First-principles data

Within DFT (LDA), WMoS3Te (Pm) is found to have a hole mass (harmonic mean over directions) of 1.026 m_e.